Computed values

r2SCAN+rVV10 run on tetragonal BaWO4(112) covered by cubic MgSe(100), coincidence cell 2 finished: work of separation = 0.772 J m-2, smallest cross-interface atomic separation = 1.94 Å, interface dipole potential = 0.688 eV